Q: What does RPBE//r2SCAN+rVV10 give for the reaction Zr* + 4 F* + CH3CN(g) → Zr vacancy + ZrF4(CH3CN)(g) at a top Zr atom (originally bonded to 6 F) on β-ZrF4(100) (1.54 nm² cell) (remark: not checked against measurements)?
A: The overall reaction energy, normalised to the number of atoms removed is 0.18 eV.

Task: estimate the HSE06-D3(BJ)//r2SCAN+rVV10 result for the reaction Al* + 3 F* + HBr(g) → AlF2Br(g) + HF(g) at the added Al atom (originally bonded to 5 F) on defective α-AlF₃(01-12) surface with one AlF₃ added as an ad-unit (surface unit cell of 1.92 nm²) (remark: r2SCAN+rVV10 missed its lab check on which materials etch).
Answer: overall reaction energy, normalised to the number of atoms removed 3.33 eV

Task: estimate the HSE06-D3(BJ)//r2SCAN+rVV10 result for the reaction Al* + 3 F* + CO(g) → Al vacancy + AlF3(CO)(g) at a top Al atom (originally bonded to 2 O and 2 F) on am-Al₂O₃ with 7.2 F per nm² of surface (surface unit cell of 1.11 nm²) (remark: not checked against measurements; one patch of a glass that a learned potential made; the surface is metastable, as it has a lower form).
Answer: overall reaction energy, normalised to the number of atoms removed 2.52 eV

Task: estimate the rev-vdW-DF2//r2SCAN+rVV10 result for the etch reaction ZrF4(s) + 4 H2(g) → ZrH4(g) + 4 HF(g) of bulk ZrF4 [C2/c] (remark: only r2SCAN+rVV10 has a lab check's verdict).
Answer: overall reaction energy, normalised to the number of atoms removed 11.45 eV

Task: estimate the HSE06-D3(BJ)//r2SCAN+rVV10 result for the reaction Ga* + 3 F* + 2 HCOOH(g) → Ga vacancy + GaF(HCOO)2(g) + 2 HF(g) at a top Ga atom (originally bonded to 5 F) on GaF3(01-12) at its fivefold site (2.01 nm² cell) (remark: r2SCAN+rVV10 missed its lab check on which materials etch).
Answer: overall reaction energy, normalised to the number of atoms removed 3.70 eV

Q: What does rev-vdW-DF2//r2SCAN+rVV10 give for the etch reaction CoCl2(s) + 2 pyridine(g) → CoCl2(py)2(g) (py = pyridine) of bulk CoCl2 [R-3m] (remark: only r2SCAN+rVV10 has a lab check's verdict)?
A: The overall reaction energy, normalised to the number of atoms removed is -0.57 eV.

Q: What does rev-vdW-DF2//r2SCAN+rVV10 give for the reaction La* + 3 Cl* + THF(g) → La vacancy + LaCl3(THF)(g) at a top La atom (originally bonded to 8 Cl) on LaCl3(10-10) (1.96 nm² cell) (remark: not checked against measurements)?
A: The overall reaction energy, normalised to the number of atoms removed is 3.24 eV.

Task: estimate the r2SCAN+rVV10 result for the reaction Zr* + 4 F* + Sn(acac)2(g) → Zr vacancy + ZrF3(acac)(g) + SnF(acac)(g) at a top Zr atom (originally bonded to already come out onto the surface, 6.4 Å from its site, and has 6 F) on fluorinated monoclinic ZrO2(-111), with 18.0 F per nm² (in a rebuilt form of the surface, 1.33 nm² cell) (remark: this method missed its lab check on which materials etch; the surface has many rebuilt forms, and lower ones may exist; the surface is metastable, as it has a lower form).
Answer: overall reaction energy, normalised to the number of atoms removed 2.07 eV

Task: estimate the ωB97M-V//r2SCAN+rVV10 result for the reaction Hf* + 4 Cl* + HBr(g) → Hf vacancy + HfCl3Br(g) + HCl(g) at a top Hf atom (originally bonded to 4 O and 3 Cl) on chlorinated monoclinic HfO2(-111), with 9.2 Cl per nm² (1.31 nm² cell) (remark: r2SCAN+rVV10 missed its lab check on which materials etch; includes the strain of a crowded layer; may include a rearrangement of the surface).
Answer: overall reaction energy, normalised to the number of atoms removed 1.78 eV

Task: estimate the r2SCAN+rVV10 result for the reaction Zn* + 2 F* + Hacac(g) → Zn vacancy + ZnF(acac)(g) + HF(g) at a top Zn atom (originally bonded to 4 F and 1 O) on fluorinated wurtzite ZnO (10-10) surface with an F coverage of 11.9 nm⁻² (surface unit cell of 1.34 nm²) (remark: this method missed its lab check on which materials etch; the surface is metastable, as it has a lower form).
Answer: overall reaction energy, normalised to the number of atoms removed 2.22 eV

Task: estimate the HSE06-D3(BJ)//r2SCAN+rVV10 result for the reaction La* + 3 F* + H(Me2amd)(g) → La vacancy + LaF2(Me2amd)(g) + HF(g) (Me2amd = N,N'-dimethylacetamidinate) at a top La atom (originally bonded to 9 F) on (0001) surface of LaF₃ (surface unit cell of 1.33 nm²) (remark: r2SCAN+rVV10 missed its lab check on which materials etch).
Answer: overall reaction energy, normalised to the number of atoms removed 6.17 eV

Q: What does ωB97M-V//r2SCAN+rVV10 give for the reaction Ga* + 3 F* + 2 HNMe2(g) → Ga vacancy + GaF(NMe2)2(g) + 2 HF(g) at a top Ga atom (originally bonded to 3 F and 2 O) on fluorinated beta-Ga₂O₃(010), 11.6 F/nm² (surface unit cell of 1.37 nm²) (remark: r2SCAN+rVV10 missed its lab check on which materials etch; the surface is metastable, as it has a lower form)?
A: The overall reaction energy, normalised to the number of atoms removed is 5.62 eV.

Q: What does HSE06-D3(BJ)//r2SCAN+rVV10 give for the etch reaction YF3(s) + 2 Hacac(g) → YF(acac)2(g) + 2 HF(g) of bulk YF3 [Pnma] (remark: only r2SCAN+rVV10 has a lab check's verdict)?
A: The overall reaction energy, normalised to the number of atoms removed is 3.23 eV.

Task: estimate the ωB97M-V//r2SCAN+rVV10 result for the reaction Hf* + 4 F* + Zn(C2H5)2(g) → HfF3(C2H5)(g) + ZnF(C2H5)(g) at the added Hf atom (originally bonded to 6 F) on HfF4(100) with one added HfF4 unit (1.52 nm² cell) (remark: r2SCAN+rVV10 missed its lab check on which materials etch).
Answer: overall reaction energy, normalised to the number of atoms removed 3.20 eV

Task: estimate the r2SCAN+rVV10 result for the reaction Ni* + 2 Cl* + en(g) → Ni vacancy + NiCl2(en)(g) (en = ethylenediamine) at a top Ni atom (originally bonded to 5 Cl) on NiCl2(10-14) (1.44 nm² cell) (remark: not checked against measurements).
Answer: overall reaction energy, normalised to the number of atoms removed 1.04 eV

Task: estimate the RPBE//r2SCAN+rVV10 result for the reaction In* + 3 F* + 3 HNMe2(g) → In vacancy + In(NMe2)3(g) + 3 HF(g) at a top In atom (originally bonded to 3 O and 3 F) on F-terminated bixbyite In₂O₃(111) (3.4 F nm⁻²) (surface unit cell of 1.78 nm²) (remark: r2SCAN+rVV10 missed its lab check on which materials etch).
Answer: overall reaction energy, normalised to the number of atoms removed 6.00 eV

Task: estimate the HSE06-D3(BJ)//r2SCAN+rVV10 result for the reaction Hf* + 4 F* + 4 Hhfac(g) → Hf vacancy + Hf(hfac)4(g) + 4 HF(g) at a top Hf atom (originally bonded to already come out onto the surface, 6.3 Å from its site, and has 6 F) on fluorine-terminated m-HfO₂(-111) with a F surface density of 18.3 nm⁻² (after surface restructuring, in a cell of 1.31 nm²) (remark: r2SCAN+rVV10 missed its lab check on which materials etch; the surface has many rebuilt forms, and lower ones may exist; the surface is metastable, as it has a lower form).
Answer: overall reaction energy, normalised to the number of atoms removed 2.12 eV

Q: What does rev-vdW-DF2//r2SCAN+rVV10 give for the etch reaction InF3(s) + H(Me2amd)(g) → InF2(Me2amd)(g) + HF(g) (Me2amd = N,N'-dimethylacetamidinate) of solid InF₃ [R-3c] (remark: only r2SCAN+rVV10 has a lab check's verdict)?
A: The overall reaction energy, normalised to the number of atoms removed is 2.23 eV.